According to r2SCAN meta-GGA, B2GdRh3 in P6/mmm, #191 has an electrons per atom (filled shells, Gd 5d) of 2.1, a band centre from the Fermi level (filled shells, Gd 5d) of -2.89 eV, an electrons per atom (filled shells, Gd 4f) of 7.1, a band centre from the Fermi level (filled shells, Gd 4f) of -5.15 eV, an electrons per atom (filled shells, Rh 4d) of 8.2 and a band centre from the Fermi level (filled shells, Rh 4d) of -3.38 eV. According to r2SCAN meta-GGA, Ba6Rh2PtAg in R3 has an electrons per atom (filled shells, Ag 4d) of 9.9 and a band centre from the Fermi level (filled shells, Ag 4d) of -5.01 eV. According to r2SCAN+rVV10, Cs2BeS2 in P21/c has an electrons per atom (filled shells, Cs 5p) of 5.9, a band centre from the valence band top (filled shells, Cs 5p) of -8.13 eV, an electrons per atom (filled shells, S 3p) of 5.0 and a band centre from the valence band top (filled shells, S 3p) of -1.43 eV. At the r2SCAN meta-GGA level, Fe7Pt in Im-3m, #229 shows an electrons per atom (filled shells, Fe 3d) of 6.7, a band centre from the Fermi level (filled shells, Fe 3d) of -2.53 eV, an electrons per atom (filled shells, Pt 5d) of 8.9 and a band centre from the Fermi level (filled shells, Pt 5d) of -4.66 eV. According to r2SCAN meta-GGA, AuBa4Zn2 in Cmcm, #63 has an electrons per atom (filled shells, Ba 5p) of 6.0, a band centre from the Fermi level (filled shells, Ba 5p) of -14.54 eV, an electrons per atom (filled shells, Au 5d) of 9.9, a band centre from the Fermi level (filled shells, Au 5d) of -4.57 eV, an electrons per atom (filled shells, Zn 3d) of 10 and a band centre from the Fermi level (filled shells, Zn 3d) of -7.37 eV. At the r2SCAN+rVV10 level, CaIn2Sb in P4/mmm, #123 shows an electrons per atom (filled shells, In 5s) of 1.4, a band centre from the Fermi level (filled shells, In 5s) of -4.94 eV, an electrons per atom (filled shells, In 5p) of 2.0, a band centre from the Fermi level (filled shells, In 5p) of -3.37 eV, an electrons per atom (filled shells, Sb 5s) of 1.7 and a band centre from the Fermi level (filled shells, Sb 5s) of -9.19 eV. At the r2SCAN meta-GGA level, Co9Nb2Sc in R-3m, #166 shows an electrons per atom (filled shells, Sc 3d) of 1.9, a band centre from the Fermi level (filled shells, Sc 3d) of -2.46 eV, an electrons per atom (filled shells, Nb 4d) of 4.4, a band centre from the Fermi level (filled shells, Nb 4d) of -2.40 eV, an electrons per atom (filled shells, Co 3d) of 7.7 and a band centre from the Fermi level (filled shells, Co 3d) of -2.82 eV. According to r2SCAN meta-GGA, BiF6HgK in P-31c, #163 has an electrons per atom (filled shells, K 3p) of 6.0, a band centre from the valence band top (filled shells, K 3p) of -10.38 eV, an electrons per atom (filled shells, Bi 6s) of 1.9, a band centre from the valence band top (filled shells, Bi 6s) of -7.06 eV, an electrons per atom (filled shells, Bi 6p) of 0.9 and a band centre from the valence band top (filled shells, Bi 6p) of -3.72 eV.